When InRh2Fe [P4/mmm] (at 9 GPa) is calculated with LDA, the density of states within about 0.2 eV of the Fermi level is 0.978 states/eV per atom, the mean Fermi velocity is 2.081 10⁵ m/s, the spin polarisation near the Fermi level is -73.97 % and the largest spin moment on one atom is 3.006 μB.

When In2GaAl3As6 [P3m1] is calculated with PET-OMat-S (machine-learned potential), the mean lattice thermal conductivity at 300 K is 15.36 W/(m K), the lattice thermal conductivity across the c axis at 300 K is 18.79 W/(m K), the lattice thermal conductivity along the c axis at 300 K is 8.499 W/(m K) and the mean lattice thermal conductivity at 300 K with a single isotope of each element is 15.40 W/(m K).